First-principles data

Compound  Case  Method  Remark  Mean energy of the minority-spin W d level in the conduction band relative to the VBM [eV]  Minority-spin W d resonant band minimum in the conduction band relative to the VBM [eV]  Minority-spin W d CB-resonance top, E − E_VBM [eV]  Occupancy of the minority-spin W d resonance in the conduction band [%]  Fraction on the tungsten atom of the minority-spin W d level in the conduction band [%]
Zn2SnO4 (P4122) with W on 3.12% of the Zn sites (7.7×10²⁰ cm⁻³)  periodic array of neutral dopants, site beside 6 O, at the undoped r2SCAN lattice, site symmetry 2, no spin-orbit coupling  LAK on r2SCAN geometries  not checked against measurements  5.70  5.28  6.07  0.0  38